Computed values

melt-quenched amorphous InGaZnO4 (quench rate 3 K/ps), H atom (neighbours Zn at 1.65 Å (which has 4 O), Ga at 1.65 Å (2 O); nearest O at 2.58 and 2.60 Å) at an O vacancy with one H 2.3 Å away (charge -1; as H on metal; the missing O was bonded to 2 In and 1 Ga; the metals nearest to the vacant site are Ga at 1.4 Å, In at 1.8 Å, In at 2.2 Å, Ga at 3.3 Å and Zn at 3.5 Å); HSE06 on r2SCAN geometries (remark: such values missed their lab check, which had only other elements; a learned potential made the glass; metals trap two of the electrons, and in HSE06 such forms are almost never as stable as charge +1); ²H C_Q: 0.105 MHz; EFG tensor asymmetry: 0.10
uncoated rutile-phase TiO2(110), ordered monolayer of the sulfonic acid C8H18O3S (R-SO3H → RSO3* + H*, R = octyl, H* on a surface anion), packing density 3.49 molecules/nm², 2 per supercell; optB88-vdW on rev-vdW-DF2 geometries (remark: this kind of calculation missed its lab check; sensitive to the slab's thickness; such changes were mostly too negative); ΔΦ (vacuum level shift, no band bending): -0.59 eV
non-crystalline Ga-Zn oxide of metal composition Ga:Zn = 5:1, O atom (bonded to 4 Ga; 2.83 Å from the defect) at an O vacancy holding two H (charge 0; as two H on metals; the missing O was bonded to 3 Ga; nearest metals Ga at 1.9 Å, Ga at 2.1 Å, Ga at 2.6 Å, Ga at 3.0 Å and Ga at 3.4 Å); DFT (r2SCAN) (remark: such values missed their lab check; a learned potential made the glass); ¹⁷O C_Q: 3.05 MHz; EFG tensor asymmetry: 0.65
5-atom zinc cluster supported on bare β-Mo2N(001), lowest-lying isomer found, unreacted with the support; RPBE (remark: the same calculation in r2SCAN+rVV10 missed its lab check); energy gain per atom on clustering of isolated adatoms (positive if clustering is favourable): 0.14 eV; E_detach (one atom to an isolated adatom): 0.35 eV; excess energy per atom relative to the bulk metal: -0.23 eV; binding energy per atom relative to free atoms (positive = bound): 0.97 eV; ΔE of fission into supported clusters of size 3 and 2: 1.08 eV
(001)-(2×1) surface of Ge, clean away from the reaction site, reaction SiH2Cl* → SiHCl* + H* (decomposition of an adsorbed fragment; the group's H moves to a surface Ge atom that is bonded to its site, and its Si atom bonds to a surface Ge atom that is bonded to its site) at neighbouring atoms of two dimers in one row (Ge-SiH2Cl and Ge-Cl), in-plane supercell area 2.56 nm²; transition-state theory on rev-vdW-DF2//r2SCAN+rVV10 (remark: r2SCAN+rVV10 missed its lab check on barriers; a state with two lone dangling bonds may have a lower, spin-polarized form; the reference surface relaxed to a lower form); log10 of k in 1/s for the activated step at a temperature of 300 °C: 6.4; log10 of k in 1/s for the activated step at a temperature of 400 °C: 7.3; log10 of k in 1/s for the activated step at a temperature of 500 °C: 8.0
amorphous In-Ga oxide (In:Ga = 1:2), O atom (bonded to 2 In and 1 Ga; 1.96 Å from the defect) at interstitial H (charge -1; as a hydroxyl; nearest metals Ga at 2.5 Å, Ga at 2.6 Å, In at 2.8 Å, In at 3.0 Å and In at 3.1 Å); DFT (r2SCAN) (remark: not checked against measurements; a learned potential made the glass; metals trap two of the electrons, and in HSE06 such forms are almost never as stable as charge +1; includes a lasting rearrangement of the glass; without the cell's charged background, about 0.2 eV higher per unit of positive charge; with the core hole its sign may differ); initial-state ΔBE(O 1s) vs. the O mean in the defect-free film: 0.44 eV; initial-state O 1s core-level shift (CLS) from the same atom's binding energy in the pristine structure: 0.26 eV
I-covered Ru(0001) at a coverage of 5.3 I atoms/nm², starting from the clean surface, 0.76 nm² slab cell; r2SCAN+rVV10 (remark: from a provisional projection); avg. I-Ru ICOHP (fcc hollow, added I bonded to 3 Ru): -1.75 eV; mean ICOBI per I–Ru bond for I adsorbed in an fcc hollow and coordinated to 3 Ru: 0.31
reaction TiCp2* + H* → Ti(Cp)* + CpH* on Si-terminated C49-TiSi2(021) (axes a < c < b); harmonic transition-state theory on r2SCAN+rVV10//rev-vdW-DF2 (remark: the same calculation in rev-vdW-DF2 missed its lab check on barriers; the surface itself rearranges; the saddle is only one stage's, and another may be higher; DFT didn't follow the whole path); common logarithm of the rate constant of the forward reaction in s⁻¹ per site, at 200 °C and unit coverages: 1.7; common logarithm of the rate constant of the forward reaction in s⁻¹ per site, at 300 °C and unit coverages: 3.6; common logarithm of the rate constant of the forward reaction in s⁻¹ per site, at 400 °C and unit coverages: 4.9
rutile SnO2 (space group P4_2/mnm), Zn_Sn center, charge +1, spin 3/2, about Cs symmetry, nucleus: Sn with 6 O at 2.00 to 2.16 Å, 2.16 Å from the atom with the most spin, mean of 2 alike; hybrid DFT (HSE06) (remark: a lower, rearranged state exists; the isotropic part lacks core polarization); ¹¹⁹Sn isotropic hyperfine parameter: 47.7 MHz; ¹¹⁹Sn dipolar hyperfine coupling T (A∥ = a_iso + 2T): 2.13 MHz
TaN (space group Fm-3m), freestanding 3.08-nm-thick (100)-oriented thin film, 14-layer slab at 300 K, current in the [011] direction; DFT (r2SCAN) (remark: not checked against measurements; partly reconstructed from the ideal cut); ballistic conductance per unit width at E − EF = -0.2 eV: 55.9 G₀/nm; ballistic conductance per unit width at E − EF = -0.1 eV: 57.9 G₀/nm; ballistic conductance per unit width at E − EF = +0.1 eV: 59.2 G₀/nm; ballistic conductance per unit width at E − EF = +0.2 eV: 58.7 G₀/nm
amorphous In-Ga-Zn oxide (In:Ga:Zn = 2:1:3), O atom (bonded to 2 In and 1 Ga; 3.93 Å from the defect) at interstitial H (charge -1; as a hydroxyl; nearest metals Zn at 2.3 Å, In at 2.5 Å, Zn at 2.6 Å, In at 2.8 Å and In at 2.8 Å); LAK on r2SCAN geometries (remark: such values missed their lab check; a learned potential made the glass; it may ionize in a larger cell; metals trap two of the electrons, and in HSE06 such forms are almost never as stable as charge +1); ¹⁷O C_Q: 3.75 MHz
the reaction Mo(CH2CHCHCH2)3* → Mo(CH2CHCHCH2)2(CH2CHCCH2)* + H* on Mo(110) precovered with 11.4 H per nm², 1.75 nm² cell; optB88-vdW//rev-vdW-DF2 (remark: the same calculation in rev-vdW-DF2 missed its lab check on clean surfaces' barriers); barrier height from the adsorbed reactant to the transition state: 0.61 eV; saddle-point energy with respect to the gaseous reactant: -2.10 eV
amorphous Ga-Zn oxide (Ga:Zn = 1:1), O atom (bonded to 2 Ga and 1 Zn; 3.04 Å from the defect) at interstitial H (charge +1; as a hydroxyl; nearest metals Ga at 2.3 Å, Zn at 2.4 Å, Zn at 2.5 Å, Ga at 2.7 Å and Ga at 2.8 Å); DFT (r2SCAN) (remark: such values missed their lab check; a learned potential made the glass); ¹⁷O C_Q: 4.42 MHz; EFG tensor asymmetry: 0.65
4H-SiC (space group P6_3mc), P_C-B_C associate, 4H polytype, charge 0, on the C site with 4 Si at 1.89 Å and the C site with 4 Si at 1.88 to 1.90 Å, atom: P with 4 Si at 2.14 to 2.15 Å, part of the defect; HSE06 ΔSCF on r2SCAN geometries (remark: such values missed their lab check, which had only other elements); ΔEB(P 2p) relative to P_Si (q = +1): -3.63 eV
the aqueous cleavage of the Ti-N bond of Ti(OOH)(OH)2-NHTi(OH)3 (a cluster model of titanium nitride in peroxide) by H2O2 (keeping its O-O bond), 3 further explicit waters, etchant at 1 mol/L, a path on which the metal first binds the new group; PBE0-D3(BJ)/SMD//B3LYP-D4 (remark: this method missed its lab check; the change with temperature is unreliable; the vibrations don't confirm a saddle; the metal has fewer neighbors than in many solids, so may react far more easily than its film; the metal may hold too few waters; ωB97M-V's barriers on metals are below measured ones; forms with a further bridge, which can be much lower, were left out); log10 of the per-bond transition state theory rate in s⁻¹ at 80 °C in 1 M etchant: 5.4
amorphous 4:1:1 indium-gallium-zinc oxide, O atom (neighbours Zn at 1.93 Å (which has 4 O), In at 2.11 Å (6 O), In at 2.15 Å (5 O), In at 2.53 Å (4 O); 3.1 Å from the defect) at an O vacancy (charge 0; the missing O was bonded to 4 In; nearest metals In at 1.8 Å, In at 2.1 Å, In at 2.2 Å, In at 2.8 Å and In at 3.5 Å); HSE06 ΔSCF on r2SCAN geometries (remark: not checked against measurements; a learned potential made the glass; includes a lasting rearrangement of the glass); O 1s BE shift vs. mean O BE of the defect-free film: -0.08 eV